Task: estimate the PET-OMat-S (machine-learned potential) result for CoCu (100) (space group C2/m) (16.2 Å thick).
Answer: surface energy γ 1.76 J/m2

Q: What does PW91 give for marcasite-type ruthenium diantimonide (100) (15.0 Å thick) (remark: doubtful: it includes the strain energy of another functional's geometry)?
A: The surface energy γ is 1.58 J/m2.

Task: estimate the r²SCAN+SOC result for thorium (110) (space group Fm-3m) (7.0 Å thick) (remark: doubtful: it includes the strain energy of another functional's geometry).
Answer: surface energy γ 1.36 J/m2

Q: What does WC give for rutile magnesium difluoride (001) (space group P4_2/mnm) (4.6 Å thick) (remark: doubtful: it includes the strain energy of another functional's geometry)?
A: The surface energy γ is 1.08 J/m2.

Q: What does vdW-DF-C09 give for orthorhombic Ag3Sn (100) (9.5 Å thick) (remark: doubtful: it includes the strain energy of another functional's geometry)?
A: The surface energy γ is 1.03 J/m2.

Task: estimate the PBEsol result for the (001) surface of RuPt4 (space group Immm) (6.9 Å film).
Answer: surface energy γ 2.12 J/m2

Task: estimate the PET-MAD-S 1.6 (machine-learned potential) result for B27 titanium monosilicide (001) (5.0 Å thick).
Answer: surface energy γ 2.51 J/m2

Task: estimate the revPBE+D3(BJ) result for beta-gallia (100) (space group C2/m) (6.1 Å thick).
Answer: surface energy γ 0.90 J/m2

Task: estimate the PBEsol result for AuCuSn2 (010) (space group Imm2) (10.5 Å thick).
Answer: surface energy γ 1.18 J/m2

Task: estimate the PET-OMAD-S (machine-learned potential) result for CoNiSi2 (100) (space group Pmn2_1) (7.9 Å thick).
Answer: surface energy γ 2.31 J/m2

Q: What does SevenNet-0 (machine-learned potential) give for ordered In0.2Ga0.8P0.2Sb0.8 (010) (space group Cm) (4.3 Å thick)?
A: The surface energy γ is 0.29 J/m2.

Task: estimate the PBE result for C38-type manganese aluminum germanide (100) (7.7 Å thick) (remark: doubtful: it includes the strain energy of another functional's geometry).
Answer: surface energy γ 1.39 J/m2